Computed values

r²SCAN+SOC predicts that GdAuSn (P6₃mc, No. 186) has a magnetic moment of 2.34 μB per atom.